Task: estimate the mBEEF result for orthorhombic WRb<sub>2</sub>ClI<sub>2</sub>Br<sub>3</sub> [Fmm2, no. 42] (remark: doubtful: the cell and its end members may not have kept one structure).
Answer: energy of mixing from Rb2WClBr5 and Rb2WClI5 in the I4mm structure 2.979 meV/atom